a-SiO$_2$ substrate with 4.1 Si-CH$_3$ sites per square nanometre, (1-ethyl-1,4-cyclohexadiene)(ethylbenzene)ruthenium adsorbed, 1.45 nm² of surface per supercell by transition-state theory on HSE06-D3(BJ)//r2SCAN+rVV10 (remark: not checked against measurements; one patch of a glass that a learned potential made; the slab may have a lower form) → Arrhenius desorption activation energy of the intact molecule at 250 °C 0.74 eV, log10 of the rate constant for non-dissociative desorption in s⁻¹ at 150 °C 9.5, log10 of the rate constant for non-dissociative desorption in s⁻¹ at 250 °C 11.2, log10 of the rate constant for non-dissociative desorption in s⁻¹ at 350 °C 12.3, log10 of the rate constant for non-dissociative desorption in s⁻¹ at 450 °C 13.1
amorphous HfO2 with 6.7 OH per nm², tetrakis(dimethylamido)hafnium adsorbed on a full inhibitor layer of benzoic acid (bound by PhCOOH + OH* → C7H5O2* + H2O; 5.0 per nm²), less one molecule per cell,, 1.19 nm² cell by transition-state theory on HSE06-D3(BJ)//r2SCAN+rVV10 (remark: not checked against measurements; one patch of a glass that a learned potential made; with estimated vibrations) → Arrhenius desorption activation energy of the intact molecule at 250 °C 0.69 eV, log10 of the rate constant for non-dissociative desorption in s⁻¹ at 150 °C 10.9, log10 of the rate constant for non-dissociative desorption in s⁻¹ at 250 °C 12.5
clean Ru(0001), (cyclopentadienyl)tris(dimethylamido)hafnium adsorbed on a full inhibitor layer of benzenethiol (bound by PhSH → C6H5S* + ½ H2; 1.9 per nm²), less one molecule per cell,, 1.57 nm² of surface per supercell by transition-state theory on rev-vdW-DF2//r2SCAN+rVV10 (remark: not checked against measurements; the inhibitors move aside, over an unknown barrier; with estimated vibrations) → Arrhenius desorption activation energy of the intact molecule at 250 °C 1.60 eV, log10 of the rate constant for non-dissociative desorption in s⁻¹ at 150 °C 4.8, log10 of the rate constant for non-dissociative desorption in s⁻¹ at 250 °C 8.5, log10 of the rate constant for non-dissociative desorption in s⁻¹ at 350 °C 10.9
clean W(110), tricarbonyl(cycloheptatriene)molybdenum adsorbed on a full inhibitor layer of aniline (bound by aniline → C6H6N* + ½ H2; 2.7 per nm²), 1.48 nm² of surface per supercell by transition-state theory on optB88-vdW//r2SCAN+rVV10 (remark: not checked against measurements; with estimated vibrations) → Arrhenius desorption activation energy of the intact molecule at 250 °C 0.77 eV, log10 of the rate constant for non-dissociative desorption in s⁻¹ at 150 °C 8.8, log10 of the rate constant for non-dissociative desorption in s⁻¹ at 250 °C 10.6, log10 of the rate constant for non-dissociative desorption in s⁻¹ at 350 °C 11.7
amorphous WO3 with 4.1 OH per nm² (a model of tungsten's native oxide), (2,4-dimethylpentadienyl)(ethylcyclopentadienyl)ruthenium adsorbed, 1.46 nm² cell by transition-state theory on optB88-vdW//r2SCAN+rVV10 (remark: not checked against measurements; one patch of a glass that a learned potential made) → Arrhenius desorption activation energy of the intact molecule at 250 °C 1.07 eV, log10 of the rate constant for non-dissociative desorption in s⁻¹ at 150 °C 5.6, log10 of the rate constant for non-dissociative desorption in s⁻¹ at 250 °C 8.0, log10 of the rate constant for non-dissociative desorption in s⁻¹ at 350 °C 9.7, log10 of the rate constant for non-dissociative desorption in s⁻¹ at 450 °C 10.9
bare Mo(110), MoCl5 adsorbed on a full inhibitor layer of 1,3-diisopropylimidazol-2-ylidene (bound by IiPr → C9H15N2* + ½ H2; 2.0 per nm²), 1.54 nm² cell by transition-state theory on optB88-vdW//r2SCAN+rVV10 (remark: not checked against measurements; each molecule is taken to wait as the bound ion; the adsorbed precursor is ionized, so this holds only at about one per cell; the reference layer relaxed to a lower form; with estimated vibrations) → Arrhenius desorption activation energy of the intact molecule at 400 °C 2.29 eV, log10 of the rate constant for non-dissociative desorption in s⁻¹ at 250 °C -5.2, log10 of the rate constant for non-dissociative desorption in s⁻¹ at 400 °C -0.3, log10 of the rate constant for non-dissociative desorption in s⁻¹ at 550 °C 2.8
bare TiN(100), bis(cyclopentadienyl)nickel adsorbed on a full inhibitor layer of aniline (bound by aniline → C6H6N* + ½ H2; 4.5 per nm²), 1.78 nm² cell by transition-state theory on optB88-vdW//r2SCAN+rVV10 (remark: not checked against measurements; its electronic state is in doubt; with estimated vibrations) → Arrhenius desorption activation energy of the intact molecule at 250 °C 0.50 eV, log10 of the rate constant for non-dissociative desorption in s⁻¹ at 150 °C 10.7, log10 of the rate constant for non-dissociative desorption in s⁻¹ at 250 °C 11.9, log10 of the rate constant for non-dissociative desorption in s⁻¹ at 350 °C 12.6
clean CoSi$_2$(111) surface with Si-Co-Si trilayer termination, aniline adsorbed, 1.10 nm² of surface per supercell by transition-state theory on optB88-vdW//r2SCAN+rVV10 (remark: not checked against measurements) → Arrhenius desorption activation energy of the intact molecule at 250 °C 0.95 eV, log10 of the rate constant for non-dissociative desorption in s⁻¹ at 150 °C 6.5, log10 of the rate constant for non-dissociative desorption in s⁻¹ at 250 °C 8.7, log10 of the rate constant for non-dissociative desorption in s⁻¹ at 350 °C 10.2, log10 of the rate constant for non-dissociative desorption in s⁻¹ at 450 °C 11.2
native oxide of Co metal (wurtzite CoO(0001) model, 5.7 bridging OH groups per nm²), trimethoxy(propyl)silane adsorbed, 1.40 nm² of surface per supercell by transition-state theory on r2SCAN+rVV10 (remark: not checked against measurements; includes a rearrangement of the surface) → Arrhenius desorption activation energy of the intact molecule at 250 °C 1.42 eV, log10 of the prefactor of molecular desorption in s⁻¹ at 250 °C 22.5, log10 of the rate constant for non-dissociative desorption in s⁻¹ at 150 °C 5.6, log10 of the rate constant for non-dissociative desorption in s⁻¹ at 250 °C 8.8, log10 of the rate constant for non-dissociative desorption in s⁻¹ at 350 °C 11.0, log10 of the rate constant for non-dissociative desorption in s⁻¹ at 450 °C 12.6
amorphous Si3N4 with 4.3 NH2 and 4.3 NH per nm², bis(ethylcyclopentadienyl)ruthenium adsorbed on a full inhibitor layer of 1,2-ethanedithiol (bound by ethanedithiol + NH2* → C2H5S2* + NH3; 3.4 per nm²), 1.16 nm² cell by transition-state theory on optB88-vdW//r2SCAN+rVV10 (remark: not checked against measurements; crowded by its periodic images; one patch of a glass that a learned potential made; the reference layer relaxed to a lower form; the slab has a lower form; with estimated vibrations) → Arrhenius desorption activation energy of the intact molecule at 250 °C 0.85 eV, log10 of the rate constant for non-dissociative desorption in s⁻¹ at 150 °C 8.1, log10 of the rate constant for non-dissociative desorption in s⁻¹ at 250 °C 10.1, log10 of the rate constant for non-dissociative desorption in s⁻¹ at 350 °C 11.4
clean Cu(110), MoO2Cl2 adsorbed on a full inhibitor layer of (dimethylamino)trimethylsilane (bound by SiMe3(NMe2) → SiC5H14N* + ½ H2; 1.9 per nm²), less one molecule per cell,, 1.08 nm² of surface per supercell by transition-state theory on optB88-vdW//r2SCAN+rVV10 (remark: not checked against measurements; with estimated vibrations) → Arrhenius desorption activation energy of the intact molecule at 400 °C 1.89 eV, log10 of the rate constant for non-dissociative desorption in s⁻¹ at 250 °C -1.0, log10 of the rate constant for non-dissociative desorption in s⁻¹ at 400 °C 3.0, log10 of the rate constant for non-dissociative desorption in s⁻¹ at 550 °C 5.6
amorphous MoO3 with 4.1 OH per nm² (a model of molybdenum's native oxide), MoO2Cl2 adsorbed on a full inhibitor layer of pyridine (bound by pyridine → C5H4N* + H*; 2.0 per nm²), 1.46 nm² cell by transition-state theory on r2SCAN+rVV10 (remark: not checked against measurements; a structure isn't fully relaxed; its electronic state is in doubt; one patch of a glass that a learned potential made; with estimated vibrations) → Arrhenius desorption activation energy of the intact molecule at 400 °C 1.70 eV, log10 of the prefactor of molecular desorption in s⁻¹ at 400 °C 17.6, log10 of the rate constant for non-dissociative desorption in s⁻¹ at 250 °C 1.3, log10 of the rate constant for non-dissociative desorption in s⁻¹ at 400 °C 4.9, log10 of the rate constant for non-dissociative desorption in s⁻¹ at 550 °C 7.2
Cu2O(100) with 5.6 bridging OH per nm² (a model of copper's native oxide), carrying the product of O-H* + MoO2(acac)2 → O-MoO2(acac)* + Hacac, H2 adsorbed, 1.43 nm² of surface per supercell by transition-state theory on HSE06-D3(BJ)//r2SCAN+rVV10 (remark: not checked against measurements; the precursor's own reaction is doubtful) → Arrhenius desorption activation energy of the intact molecule at 250 °C 0.04 eV, log10 of the rate constant for non-dissociative desorption in s⁻¹ at 150 °C 12.7, log10 of the rate constant for non-dissociative desorption in s⁻¹ at 250 °C 12.8, log10 of the rate constant for non-dissociative desorption in s⁻¹ at 350 °C 12.9, log10 of the rate constant for non-dissociative desorption in s⁻¹ at 450 °C 12.9